Computed values

Q: What does PET-OMAD-S (machine-learned potential) give for Bi2 Ca1 Mg2 (#164)?
A: The elastic stiffness constant C44 is 25.96 GPa, the ν_H is 0.225, the longitudinal sound velocity v_l (polycrystalline) is 3.430 km s⁻¹, the S-wave velocity of the polycrystalline material is 2.043 km s⁻¹ and the elastic-constant Debye temperature T_D is 218.1 K.